Q: What does PET-OMat-S (machine-learned potential) give for Si8C3Ge5 [Pm]?
A: The frequency of the lowest Γ-point optical mode (negative values denote imaginary frequencies) is -561.4 1/cm.

Q: What does GGA-PBEsol give for stannite-type CoCu2SiS4 (remark: not the ground state)?
A: The mean density of states in a window of roughly ±0.2 eV centred on EF is 0.395 states/eV per atom, the spin polarization near EF is -76.16 % and the largest atomic spin magnetic moment is 2.056 Bohr magnetons.

Task: estimate the revPBE+D3(BJ) result for AlB5N6 [#187].
Answer: V/N 10 Å³ per atom

Q: What does GGA-PBE give for TiBaTe2H2 [#25] (+2.25% biaxial (100) strain at constant perpendicular cell length)?
A: The calculated minimum direct energy gap is 0.186 eV.

Task: estimate the PBE+U result for NiMnRb3O4 [#63].
Answer: largest atomic spin magnetic moment 3.780 Bohr magnetons

Task: estimate the PBE+D3(BJ) result for ZnSnS2 [#8].
Answer: hole conductivity effective mass (directional harmonic mean) 0.334 m_0, arithmetic mean of the Voigt and Reuss shear moduli 21.73 GPa, E_Hill 54.50 GPa and Poisson's ratio νH in the Hill approximation 0.254

Q: What does GGA-PBE give for Ti2PbSrO6 [#31]?
A: The mass density is 6.552 g/cm³, the average nearest-neighbor distance ⟨dNN⟩ is 2.110 Å, the a-axis lattice constant is 7.893 Å, the lattice constant b is 5.585 Å, the cell length c is 5.594 Å and the average distance from the Ti site to its 6 nearest neighbors is 1.979 Å.

Q: What does vdW-DF2 give for AlFeF5 [#71] (+1.5% strain applied along the [010] axis)?
A: The largest atomic spin magnetic moment is 3.697 Bohr magnetons, the strain energy is 1.071 meV atom⁻¹ and the σ_uniaxial (tensile > 0) is 1.738 GPa.